Simulation summary

Compound, Space group, Functional, Result, lab value
rhombohedral MgMnTi2O6, R3, HSE06, calculated direct gap Eg^dir 3.40 eV, -
tetragonal BeHgGe2As4, I-4, HSE06, calculated direct gap Eg^dir 0.82 eV; calculated Eg (with SOC) 0.68 eV, -
Cd4Te3S, P-43m, HSE06, calculated direct gap Eg^dir 1.45 eV, -
AgMo2SbO8, C2/m, HSE06, calculated direct gap Eg^dir 2.50 eV, -
tetragonal Ag2InAlTe4, I-4, HSE06, calculated direct gap Eg^dir 1.47 eV; calculated Eg (with SOC) 1.25 eV, -
hexagonal SrSn3O4, P-62c, HSE06, calculated direct gap Eg^dir 2.35 eV; calculated Eg (with SOC) 2.34 eV, -
orthorhombic SrSnS3, Pnma, HSE06, calculated direct gap Eg^dir 1.89 eV, -
tetragonal LiZn2AlSe4, I-42m, HSE06, calculated direct gap Eg^dir 3.16 eV, -
triclinic TiSn4O10, P-1, HSE06, calculated direct gap Eg^dir 3.70 eV, -
kawazulite (Bi2Te2Se), -, HSE06, calculated direct gap Eg^dir 0.72 eV, "band gap 0.29 eV (maximum of Bi2Te3-Bi2Se3 alloy series, near this composition)"
NaV2O4, Pnma, r2SCAN+U, calculated direct gap Eg^dir 0.54 eV, -
Ruddlesden-Popper Sr3Cr2O7, I4/mmm, HSE06, calculated direct gap Eg^dir 2.39 eV; density ρ 5.46 g/cm3; formation energy ΔEcp relative to the most competing phases 37 meV per atom, -
triclinic La12Ga20O47S, P1, HSE06, calculated direct gap Eg^dir 3.96 eV; calculated Eg (with SOC) 3.96 eV; density ρ 6.22 g/cm3; formation energy ΔEcp relative to the most competing phases 20 meV per atom, -
CuZn2GaTe4, I-42m, HSE06, calculated direct gap Eg^dir 1.68 eV; calculated Eg (with SOC) 1.42 eV; density ρ 5.67 g/cm3; formation energy ΔEcp relative to the most competing phases 3 meV per atom, -
CaSiO3, I4/mcm, HSE06, calculated direct gap Eg^dir 6.05 eV; density ρ 4.25 g/cm3; formation energy ΔEcp relative to the most competing phases 225 meV per atom, "CaSiO3 (wollastonite, P-1): density 2.909 g/cm³ (at STP)"
orthorhombic Sb2O2(SO3), Aem2, HSE06, calculated direct gap Eg^dir 3.88 eV; calculated Eg (with SOC) 3.77 eV, -